Calculated properties

clean Si(111)-2×2 with adatoms, band of the scissor of PH2 bonded to Si (one mode per cell) at the reacting site after the step PH3(g) → PH2* + H* (at an adatom and the nearest rest atom (bare Si and bare Si)), cell area 1.5 nm² by r2SCAN+rVV10 (remark: the product may have lower forms) -> harmonic wavenumber 1069 cm⁻¹, harmonic frequency ω of the deuterated analog (D for H) 768 cm⁻¹
α-quartz SiO2 [P3221], C on O's site next to interstitial F, charge -1, C1 symmetry, local vibrational mode: the only one, shared by the defect's F and C, in a phonon gap by PBEsol at r2SCAN's lattice (remark: its lab check passed, but had no case like this) -> harmonic wavenumber 989 cm⁻¹